First-principles data

cadmium zinc fluoride (CdZnF$_{4}$) (Cmmm) by GW (G₀W₀@PBE) → computed smallest valence-to-conduction band gap at the same k-point 6.111 eV
LiMn4O8 (R-3m) by PBEsol → formation energy per atom -1.80 eV atom⁻¹
Sc5Ga2N7 (C2/m), on the lattice of Sc5In2N7 by PBE → mean NN distance 2.236 Å, mean bond length between the Ga site and its 6 nearest neighbours 2.262 Å
Ge$_{3}$Si$_{3}$N$_{8}$ (R3), uniaxially strained by -1.5% along [0001] by PBEsol → a-axis length 9.402 Å, c lattice constant 5.669 Å, ρ$_{calc}$ 4.755 g/cm3, mean NN distance 1.761 Å, shortest center-to-vertex distance in the Si coordination polyhedron 1.729 Å, d$_{max}$ from Si to its first coordination shell 1.789 Å
Hg$_{3}$Se$_{2}$Te (P$\bar{3}$m1) by WC → mean atomic volume 23.6 Å3/atom
scandium gallium nitride (ScGaN$_{2}$) (P3m1) by r²SCAN (remark: without LO-TO splitting) → highest optical phonon frequency at Γ 634 cm-1
PbGe (F-43m) by rev-vdW-DF2 → density of states within about 0.2 eV of the Fermi energy 0.182 states/eV per atom, ⟨v$_{F}$⟩ 8.071 10⁵ m/s
HfGeSi2O8 (P3m1), at 4.5 GPa by PBE → mean atomic volume 20.8 Å3/atom